Computed values

## GeAsSe (space group Pnna), 2D sheet, 1 layer
DFT (LDA) results
ionization energy: 5.86 eV

## HfZrAs4 (space group Pmn21), (100) surface, 7.3 Å film
DFT-PBE results
work function: 4.36 eV

## Sn2Si (space group Imma), arsenic-for-tin substitution (AsSn) (next to 4 Sn), 1 in 20
DFT-r2SCAN results
lattice constant a: 4.363 Å
lattice constant b: 4.350 Å
lattice constant c: 18.55 Å
mean distance from the doped site to its 4 nearest neighbours: 2.691 Å
change in volume per atom: -0.975 %

## Mg4Se3Te (space group Cm), Sb substituting for Se (site 1 of 3), under -1.5% of biaxial strain in the (001) plane ({10-11} on the underlying hexagonal axes), 8.33% Sb
DFT-HSE06 results
computed widest gap near the Fermi level: 1.325 eV
computed gap between filled and empty levels: 0.928 eV
net spin moment of the cell: 1 μB
largest spin moment on one atom: 0.315 μB

## B2 TiOs (space group Pm-3m), (110)-oriented surface, 6.5 Å film
DFT-PBEsol results
density of states within about 0.2 eV of the Fermi level: 0.845 states/eV per atom

## Ag2CeYSe4 (space group C2/m), (100)-oriented surface, 12.3 Å film
PBE0 results
electron affinity: 2.88 eV

## Ga5As4Sb (space group Cm), (010) surface, 6.1 Å film
DFT-PBEsol results
surface energy: 0.68 J/m2

## InGaN2 (space group I-42d), (110) surface, 5.1 Å film
DFT-PBE results
ionization energy: 5.18 eV

## Ag2Ti3TeP6O24 (space group R3)
DFT-r2SCAN results
remark: doubtful
mean electron mass: 4.85 m_e

## yttrium chloride (space group C2/m), 2D sheet, 1 layer
DFT (LDA) results
ionization energy: 8.52 eV

## HfZrTi2Si8 (space group Cm), tungsten-for-titanium substitution (WTi), 1 in 4
DFT-PBE results
density of states within about 0.4 eV of the Fermi level: 0.369 states/eV per atom

## 2H-SiC (space group P63mc), (10-10) surface, 10.7 Å film, hydrogen-capped
DFT-r2SCAN results
electron affinity: 2.00 eV

## Ir4Ni2Pd2Ge3Si5 (space group Pm)
DFT-PBEsol results
energy of formation: -0.57 eV/atom

## CoCu2Ti (space group P4mm)
DFT-PBE results
remark: doubtful: it includes the strain energy of another functional's geometry
energy of formation: -0.07 eV/atom

## barium triselenide (space group P-421m), neutral interstitial selenium (Se_i), 32-atom cell, Se-rich
optB88-vdW results
defect formation energy: 1.51 eV

## tungsten disilicide, (001)-cut slab, about 12 Å thick
DFT-PBE results
lattice constant a: 3.229 Å
mean distance to the nearest neighbour: 2.575 Å
height between the outermost atoms: 10.36 Å